RbAsP2O7 in C2; r²SCAN; volume 16.4 Å³ per atom
Br1 Cl4 I1 Pr2 in Pm, #6; r2SCAN+rVV10; lattice thermal conductivity along a at 300 K by the Boltzmann equation in r2SCAN 1.07 W/(m K); lattice thermal conductivity along b at 300 K by the Boltzmann equation in r2SCAN 2.05 W/(m K); lattice thermal conductivity along c at 300 K by the Boltzmann equation in r2SCAN 1.29 W/(m K); free path beyond which half of the heat is carried at 300 K by the Boltzmann equation in r2SCAN 19.1 nm; mean lattice thermal conductivity with one isotope of each element at 300 K by the Boltzmann equation in r2SCAN 1.48 W/(m K); share of the heat-carrying phonons' scattering that is by four-phonon collisions at 300 K by the Boltzmann equation in r2SCAN 4.8 %
tausonite (SrTiO3); r²SCAN; density 5.11 g/cm³; energy above competing phases -46 meV/atom; cohesive energy 6.44 eV/atom [experiment: density 5.1 g/cm³ (cubic, 298 K)]
Bi4 O4 S1 Te1 in P2/m, #10; HSE (remark: with spin-orbit coupling); energy above competing phases 110 meV/atom
B1 Ge1 O3 in R-3, #148; HSE; static permittivity 64.1
Mo2 O6 W1 in P321, #150; r2SCAN+U; bulk modulus 192 GPa
Bi3 Sb1 Te6 in P2_1/m, #11; HSE; computed band gap 0.95 eV
MnSiB in I4mm; HSE06 with spin-orbit coupling where it matters, at 300 K; density-of-states mass of the electrons in HSE06 1.25 mₑ
Ga1 Se1 in Pnnm, #58; r2SCANh, of the electrons alone, at long wavelengths; birefringence 0.088; refractive index 2.665 [experiment: Ga1 Se1 (phase not stated): size of the birefringence 0.35 (single crystal, approximate), refractive index 3 (at 514 nm, coarsely rounded value)]
Mn5 Nd3 O14 in Cm, #8, temperature: 300; Boltzmann equation in PET-OMat, on a structure that the potential relaxed and DFT didn't; mean lattice thermal conductivity at 300 K by the Boltzmann equation in a learned potential 1.84 W/(m K); lattice thermal conductivity in its best direction at 300 K by the Boltzmann equation in a learned potential 2.53 W/(m K); lattice thermal conductivity in its worst direction at 300 K by the Boltzmann equation in a learned potential 1.41 W/(m K); ratio of the best direction's lattice thermal conductivity to the worst's at 300 K by the Boltzmann equation in a learned potential 1.79; mean lattice thermal conductivity with one isotope of each element at 300 K by the Boltzmann equation in a learned potential 1.85 W/(m K); mean width of the phonons, as a share of their frequency, at 300 K by the Boltzmann equation in a learned potential 5.22 %
La1 O6 Pt1 Ta1 in P312, #149; r²SCAN; shear modulus 47 GPa; Young's modulus 128 GPa
Cu3 Si1 in Pmmn, #59; r²SCAN; density 7.81 g/cm³; cohesive energy 4.15 eV/atom; states at Fermi level 0.244 per eV per atom
Cu4 Li2 Te8 Ti1 W1 in I-4m2, #119; r²SCAN; net moment 0.00 μB per atom
Ag2SiTe2Se in Cmc21; r2SCAN+rVV10; volume 27.9 Å³ per atom
O3 Pb1 Zr1 in Amm2, #38; r2SCANh; energy of formation -2.71 eV per atom
Mg6 Nb1 O8 in Cmme, #67, gap: G0W0; G₀W₀@r2SCAN; computed least direct gap by G0W0, before the exciton 2.38 eV